| Crystal | Functional | Valence band offset Ev(first layer) − Ev(second layer) [eV] | Calculated band gap Eg of the first layer [eV] | Calculated band gap Eg of the second layer [eV] |
|---|---|---|---|---|
| junction between La0.5Bi0.5Ga0.5Sc0.5O3 and SrTiO3 (substrate: SrTiO3(001)) | a dielectric-dependent hybrid+SOC | 0.465 | 3.793 | 3.447 |
| junction between BiScO3 and BaxSr1−xHfO3 (x = 0.5) (substrate: BaZr0.5Ti0.5O3(001)) | a dielectric-dependent hybrid+SOC | 1.033 | 3.434 | 5.967 |
| junction between In0.3125Ga0.6875As0.1875Sb0.8125 and ZnxCd1−xSe (x = 0.3125) (substrate: GaSb(110)) | HSE06+SOC | 1.416 | 0.310 | 1.389 |
| junction between BaZrxTi1−xO3 (x = 0.75) and Ba0.5Ca0.5Zr0.5Sn0.5O3 (substrate: BaZr0.75Ti0.25O3(001)) | a dielectric-dependent hybrid+SOC | 0.499 | 4.255 | 6.144 |